First-principles data

| Compound | Space group | Case | Theory | Remark | Result |
|---|---|---|---|---|---|
| SrCaFe$_2$Bi$_4$ | P4mm | - | GGA-PBE | not the ground state; doubtful | c lattice constant 10.87 angstrom; mean distance between the iron site and the 4 closest atoms 2.762 angstrom |
| wolframite-type ZnWO$_4$ | - | +1.5% shear, axes [100] and [010] | HSE06@PBE | - | calculated direct band gap 4.681 eV |